Experimentally, MoTe2 (P63/mmc) has a = 3.519, c = 13.964 Å (2H, slightly Te-deficient, MoTe2-x with x 0.01-0.1) and a density of 7.7 g/cm³. r²SCAN+rVV10 gives 2H-molybdenum ditelluride (P6_3/mmc) a lattice constant a of 3.542 Å, a unit-cell parameter c of 14.18 Å, a mass per unit volume of 7.568 g/cm^3, a mean nearest-neighbor separation of 2.721 Å and a d_min(Mo–any atom) of 2.721 Å.
Experiment gives COS (R3m) a = 6.21, c = 5.87 Å (F0_2, below 135 K). HSE06+D3 predicts that COS (R3m) has a lattice constant a of 6.356 Å, a unit-cell parameter c of 5.885 Å, a mass per unit volume of 1.453 g/cm^3, a mean nearest-neighbor separation of 1.290 Å, a shortest center-to-vertex distance in the O coordination polyhedron of 1.162 Å and a distance from O to its farthest first-shell neighbor of 1.162 Å.
r²SCAN predicts that tetragonal BaY2O2 (I4/mmm) has a lattice constant a of 3.979 Å, a unit-cell parameter c of 18.41 Å, a mass per unit volume of 3.955 g/cm^3 and a mean nearest-neighbor separation of 2.586 Å.
GGA-PBEsol predicts that orthorhombic EuMnSbF (Pmmn) (at 1.5 gigapascals) has a lattice constant a of 4.083 Å, a b-axis lattice constant of 4.130 Å, a unit-cell parameter c of 9.030 Å, a mass per unit volume of 7.583 g/cm^3, a mean nearest-neighbor separation of 2.543 Å and a shortest center-to-vertex distance in the F coordination polyhedron of 2.465 Å.
HSE predicts that tetragonal Ba4BiTe2Br (I4/mmm) has a lattice constant a of 7.020 Å, a unit-cell parameter c of 14.15 Å, a mass per unit volume of 5.207 g/cm^3, a mean nearest-neighbor separation of 3.480 Å and an average distance d_avg from Ba to the 6 nearest atoms of 3.520 Å.
r²SCAN gives orthorhombic ordered W1.5Mo0.5Rh (Fmm2) a lattice constant a of 5.027 Å, a b-axis lattice constant of 8.646 Å, a unit-cell parameter c of 8.658 Å, a mass per unit volume of 15.06 g/cm^3 and a mean nearest-neighbor separation of 2.522 Å.
rVV10 predicts that ZnN2F2 (C2/m) has a lattice constant a of 5.580 Å, a b-axis lattice constant of 3.222 Å, a mass per unit volume of 3.093 g/cm^3, a mean nearest-neighbor separation of 1.697 Å, a β (conventional cell) of 90.64 ° and a shortest center-to-vertex distance in the F coordination polyhedron of 2.092 Å.
r²SCAN predicts that trigonal ScIn2N3 (P3m1) has a lattice constant a of 3.518 Å, a unit-cell parameter c of 8.544 Å, a mass per unit volume of 5.742 g/cm^3, a mean nearest-neighbor separation of 2.133 Å, a shortest center-to-vertex distance in the In coordination polyhedron of 2.162 Å and a distance from In to its farthest first-shell neighbor of 2.179 Å.